zinc oxide (11-20) [P6_3mc]/copper tantalum sulfide (100) [P-43m] interface; r²SCAN+rVV10 with HSE06 band edges; band offset VBM(film) − VBM(substrate): -0.462 eV; band offset CBM(film) − CBM(substrate): -0.787 eV
boron phosphide (100) [F-43m]/lutetium oxide (100) [Ia-3] interface; r²SCAN+rVV10 with HSE06 band edges; band offset VBM(film) − VBM(substrate): 3.45 eV; band offset CBM(film) − CBM(substrate): -0.315 eV
potassium tantalate (KTaO3) (Pm-3m); DD-RSH-CAM with spin-orbit coupling; calculated smallest vertical gap relative to the band gap E_g, both from DD-RSH-CAM: 0.62 eV
alpha-gallium oxide (R-3c); G0W0 from r²SCAN (with r²SCAN's spin-orbit coupling added); calculated min. direct gap (G0W0, incl. SOC): 5.49 eV; calculated energy difference between the lowest direct and fundamental quasiparticle gaps (G₀W₀ including spin–orbit coupling): 0.27 eV
P63/mmc Tm(10-10) on F-43m ZnS(110), fit 2; r²SCAN+rVV10 with HSE06 band edges (remark: this method failed a lab check: a barrier's change between two metals on one substrate; 4f levels left out); n-type Schottky barrier: 1.10 eV; p-type Schottky barrier: 2.30 eV
lithium oxide (111) [Fm-3m]/4H silicon carbide (11-20) interface; r²SCAN+rVV10 with HSE06 band edges; band offset VBM(film) − VBM(substrate): -1.08 eV; band offset CBM(film) − CBM(substrate): 2.44 eV
Ni(111) on Y2SiO5(−111) (X2 oxyorthosilicate structure); r²SCAN+rVV10 with HSE06 band edges; n-type Schottky barrier: 3.28 eV
CaAg(010) [Cmcm]/copper zinc silicon sulfide (010) [Pmn2_1]; r²SCAN+rVV10; shortest distance across the interface: 2.54 Å; interface dipole potential step ΔV: -0.594 eV